Computed values

| crystal | symmetry | case | theory | remark | result |
|---|---|---|---|---|---|
| ZrMoC2 | R-3m | uniaxial strain ε = -2.4% along [0001] | CHGNet 0.3.0 (machine-learned potential) | - | strain energy 3.083 meV/atom; stress along the uniaxial loading direction (positive for tension) -3.587 GPa |
| NiAl5 | C2/m | (001) biaxial strain, ε = +1.5% | PBEsol | doubtful | strain energy 3.550 meV/atom |
| TiNbO4 | Pmma | uniaxial strain ε = -0.75% along [010] | MACE-MPA-0 (machine-learned potential) | - | strain energy 0.145 meV/atom; stress along the uniaxial loading direction (positive for tension) -0.319 GPa |
| Ba2ZrTiO6 | P4/mmm | (100) biaxial strain, ε = +1% | PBEsol | - | strain energy 2.743 meV/atom; direction-averaged in-plane stress σip (positive for tension) 3.380 GPa |
| SrMgSe2 | R-3m | (0001) biaxial strain, ε = -0.75% | PET-MAD-S 1.6 (machine-learned potential) | - | strain energy 0.944 meV/atom; direction-averaged in-plane stress σip (positive for tension) -0.796 GPa |
| ordered Sc0.75Ga0.25N | P4/mmm | +3.6% [100]/[001] shear strain | PBEsol | - | strain energy 6.923 meV/atom; shearing stress 5.704 GPa |
| NbVO5 | Pnma | (001) biaxial strain, ε = +2.4% | PBEsol | - | strain energy 8.835 meV/atom; direction-averaged in-plane stress σip (positive for tension) 3.747 GPa |
| MoFe2B4 | Immm | uniaxial strain ε = -0.75% along [001] | MACE-MPA-0 (machine-learned potential) | - | strain energy 0.722 meV/atom; stress along the uniaxial loading direction (positive for tension) -3.779 GPa |
| NaYBi | I4/mmm | -4.5% biaxial strain in the (001) plane, other dimensions held | MACE-MPA-0 (machine-learned potential) | - | strain energy 42.81 meV/atom; direction-averaged in-plane stress σip (positive for tension) -5.972 GPa |
| stannite-type CZTS | - | uniaxial strain ε = -0.8% along [001] | revPBE+D3(BJ) | - | strain energy 0.174 meV/atom; stress along the uniaxial loading direction (positive for tension) -0.355 GPa |
| PbFCl-type lanthanum oxychloride | - | (001) biaxial strain, ε = -3% | PBEsol | - | strain energy 15.26 meV/atom; direction-averaged in-plane stress σip (positive for tension) -4.375 GPa |
| silver copper sulfide | Cmcm | (100) biaxial strain, ε = +0.75% | PET-MAD-S 1.6 (machine-learned potential) | - | strain energy 0.305 meV/atom; direction-averaged in-plane stress σip (positive for tension) 0.316 GPa |
| GeSi3O8 | C2/m | +1% biaxial strain in the (100) plane | PET-OMAD-S (machine-learned potential) | - | strain energy 2.824 meV/atom; direction-averaged in-plane stress σip (positive for tension) 5.378 GPa |
| SnSi7 | P-43m | +1% uniaxial strain along [110] | PET-OMat-S (machine-learned potential) | - | strain energy 0.737 meV/atom; stress along the uniaxial loading direction (positive for tension) 1.177 GPa |
| ordered Cd0.5Hg0.5Br2 | - | ultrathin sheet, +1.6% in-plane uniaxial strain perpendicular to the shortest lattice vector | CHGNet 0.3.0 (machine-learned potential) | doubtful: it relaxed to a cell whose proportions differ from the given one's by over 8% | strain energy 0.215 meV/atom; uniaxial stress as force per unit width (positive for tension) 0.070 N/m |
| SnSi11 | Cm | -1.5% biaxial strain in the (001) plane | PBEsol | - | strain energy 4.950 meV/atom; direction-averaged in-plane stress σip (positive for tension) -2.501 GPa |